DFT results

Calculations on Sr3Ga2O6 (space group R-3c, rhombohedral) with r2SCAN yield a B0 of 98 GPa.